First-principles data

intermetallic La2NiAgZn in P2_1/m, No. 11, (010) surface, 9.0 Å thick layer / mBEEF / electronic density of states near the Fermi level (within about 0.2 eV) 0.738 states/eV per atom
Ti3B3N in Cmcm, (001) surface, 4.5 Å film / HSE / electronic density of states near the Fermi level (within about 0.2 eV) 0.346 states/eV per atom
intermetallic Sc5CoAg4 in P4/mmm, No. 123 / HSE / electronic density of states near the Fermi level (within about 0.2 eV) 0.547 states/eV per atom / spin polarisation near the Fermi level 5.91 % / maximum local spin moment 1.704 μ_B
intermetallic ScCo2 in P6_3/mmc, No. 194, (10-10) surface, 8.2 Å thick layer / HSE03 / electronic density of states near the Fermi level (within about 0.2 eV) 0.380 states/eV per atom / spin polarisation near the Fermi level -0.66 % / maximum local spin moment 2.123 μ_B
Au3Cu in Pm-3m, (311) surface, 6.0 Å film / WC (remark: doubtful) / electronic density of states near the Fermi level (within about 0.2 eV) 0.350 states/eV per atom
tetragonal PdF2 / r²SCAN / electronic density of states near the Fermi level (within about 0.2 eV) 0.853 states/eV per atom
Sc3PdGa2, (101) film, about 9 Å thick ({310} on the underlying cubic axes), with Al for the outermost Ga / HSE / electronic density of states near the Fermi level (within about 0.2 eV) 0.558 states/eV per atom
barium copper oxide (Ba2Cu3O5) in Cmmm, No. 65 / DFT-LDA / electronic density of states near the Fermi level (within about 0.2 eV) 0.338 states/eV per atom
Y4SnC2Bi in P-6m2, (11-20) surface, 7.2 Å film / GGA-PBEsol / electronic density of states near the Fermi level (within about 0.2 eV) 0.331 states/eV per atom
intermetallic MgPt2Al in I4/mmm, No. 139, (100) surface, 10.2 Å thick layer / GGA-PBEsol / electronic density of states near the Fermi level (within about 0.2 eV) 0.425 states/eV per atom
intermetallic Mg4Ag5Zn, slab model of the (110) surface, thickness ~9 Å, In replacing the outermost Mg atoms / GGA-PBEsol (remark: doubtful) / electronic density of states near the Fermi level (within about 0.2 eV) 0.353 states/eV per atom
intermetallic CoSn4 in Ccce, No. 68, (110) surface, 5.4 Å thick layer / HSE / electronic density of states near the Fermi level (within about 0.2 eV) 0.428 states/eV per atom
intermetallic BaSrIrGa in R3m, No. 160, (11-20) surface, 4.3 Å thick layer / r²SCAN+SOC (remark: doubtful) / electronic density of states near the Fermi level (within about 0.2 eV) 0.638 states/eV per atom
intermetallic Sc5Co2In4 in Pbam, No. 55, (100) surface, 7.5 Å thick layer / r²SCAN / electronic density of states near the Fermi level (within about 0.2 eV) 0.679 states/eV per atom
potassium lanthanum niobium oxide (KLaNb2O6) in I-42m, No. 121, (100) surface, 11.3 Å thick layer / r²SCAN / electronic density of states near the Fermi level (within about 0.2 eV) 0.357 states/eV per atom
intermetallic ZrAu2Ga in Fm-3m, No. 225 / WC (remark: doubtful) / electronic density of states near the Fermi level (within about 0.2 eV) 0.387 states/eV per atom
yttrium indium telluride (Y5InTe4), slab model of the (001) surface, ≈9-Å-thick layer with the outermost In substituted by Ga, indices in the ordered crystal's lattice basis / GGA-PBEsol / electronic density of states near the Fermi level (within about 0.2 eV) 0.403 states/eV per atom
iron thallium sulfide (Fe2TlS2) in I4/mmm, No. 139, (100) surface, 7.3 Å thick layer / r²SCAN / electronic density of states near the Fermi level (within about 0.2 eV) 0.584 states/eV per atom
CoTeBr in Pmmn, No. 59, 2D sheet, 2 ML / r²SCAN / electronic density of states near the Fermi level (within about 0.2 eV) 0.296 states/eV per atom / spin polarisation near the Fermi level 7.15 % / maximum local spin moment 0.357 μ_B
barium iridium phosphide (BaIr8P4) in I4/m, No. 87, (110) surface, 14.6 Å thick layer / DFT-LDA / electronic density of states near the Fermi level (within about 0.2 eV) 0.428 states/eV per atom
intermetallic Ta4NbMo5 in P4/mmm, No. 123 / vdW-DF2 / electronic density of states near the Fermi level (within about 0.2 eV) 0.676 states/eV per atom
intermetallic Co2Pd2Ni in I4mm, No. 107, (110) surface, 3.7 Å thick layer / r²SCAN / electronic density of states near the Fermi level (within about 0.2 eV) 0.796 states/eV per atom / spin polarisation near the Fermi level -66.24 % / maximum local spin moment 2.185 μ_B
barium gold germanide (Ba3Au2Ge4) in C2/m, No. 12, (001) surface, 9.0 Å thick layer / r²SCAN+SOC / electronic density of states near the Fermi level (within about 0.2 eV) 0.636 states/eV per atom
intermetallic YSc4 in I4/mmm, No. 139 / GGA-PBEsol / electronic density of states near the Fermi level (within about 0.2 eV) 1.811 states/eV per atom / Hill-averaged shear modulus G_H 24.19 GPa / Hill Young's modulus E_H 62.66 GPa / elastic stiffness constant C11 91.31 GPa / elastic stiffness constant C12 18.82 GPa / elastic stiffness constant C13 42.84 GPa
intermetallic Ti4NiZn in P4/mmm, No. 123, (101) surface, 11.4 Å thick layer / HSE / electronic density of states near the Fermi level (within about 0.2 eV) 0.544 states/eV per atom
intermetallic Fe3CoNi in P4mm, No. 99, (110) surface, 3.5 Å thick layer / HSE / electronic density of states near the Fermi level (within about 0.2 eV) 0.308 states/eV per atom / maximum local spin moment 3.323 μ_B
intermetallic Nb2W6Mo3 in C2/m, No. 12, (110) surface, 13.2 Å thick layer / vdW-DF3-opt1 / electronic density of states near the Fermi level (within about 0.2 eV) 0.669 states/eV per atom
hafnium titanium silicide (HfTiSi) in Pnma, No. 62, (010) surface, 5.5 Å thick layer / GGA-PBEsol / electronic density of states near the Fermi level (within about 0.2 eV) 1.040 states/eV per atom
MnB4, (010) film, about 11 Å thick / GGA-PBEsol (remark: doubtful) / electronic density of states near the Fermi level (within about 0.2 eV) 0.331 states/eV per atom
Si2C in I-4m2, No. 119, (100) surface, 9.7 Å thick layer / GGA-PBEsol / electronic density of states near the Fermi level (within about 0.2 eV) 0.147 states/eV per atom
intermetallic LaAu2Ag2 in I4/mmm, No. 139, (100) surface, 8.0 Å thick layer / DFT-LDA (remark: doubtful) / electronic density of states near the Fermi level (within about 0.2 eV) 0.475 states/eV per atom
Co6BSn2 in Fm-3m, No. 225, (111) surface, 8.6 Å thick layer / r²SCAN (remark: doubtful) / electronic density of states near the Fermi level (within about 0.2 eV) 0.641 states/eV per atom / spin polarisation near the Fermi level -24.33 % / maximum local spin moment 1.622 μ_B